Calculated properties

r²SCAN run on MgAg₁₂In₃ (space group #123) finished: average Bader volume per Mg atom = 6.2 Å^3, average Bader volume per Ag atom = 19.1 Å^3, average Bader volume per In atom = 18.4 Å^3